{"compound": "TlNiFe2Cl8", "space_group": "Cm", "method": "hybrid DFT (HSE06)", "computed E_gap [eV]": 1.5}
{"compound": "Ca3CuIn3Si2", "space_group": "P-62m", "method": "DFT (r2SCAN)", "compression modulus [GPa]": 59}
{"compound": "IrNi3Sc4", "space_group": "#47", "method": "DFT (r2SCAN)", "λ at the reflectance dip [nm]": 520, "reflectivity at the dip wavelength [%]": 33}
{"compound": "B19 Mg0.5Cd0.5", "method": "DFT (r2SCAN)", "Drude plasma frequency [eV]": 6.74, "v_F,rms [×10⁵ m/s]": 11.6, "figure of merit ρ_0λ [×10⁻¹⁶ Ω m²]": 13.2, "minimum unscreened plasma frequency [eV]": 6.12, "max. plasma freq. [eV]": 7.34, "resistivity–mean free path product along the best axis [×10⁻¹⁶ Ω m²]": 11.5}
{"compound": "ZnAg2Pt", "space_group": "#123", "method": "DFT (r2SCAN)", "average volume per atom [A^3/atom]": 16}
{"compound": "Mg2Ca4Sr", "space_group": "#65", "method": "DFT (r2SCAN)", "average volume per atom [A^3/atom]": 39}
{"compound": "palladium monoselenide", "space_group": "#160", "method": "DFT (r2SCAN)", "imaginary part of the dielectric constant due to interband transitions at 3 eV": 7.6, "imaginary part of the dielectric constant due to interband transitions at 5 eV": 5.0}
{"compound": "WVO4", "space_group": "#60", "method": "r²SCAN+U", "⟨V_Bader⟩(V) [Å3]": 7.7, "⟨V_Bader⟩(W) [Å3]": 9.7, "⟨V_Bader⟩(O) [Å3]": 11.6}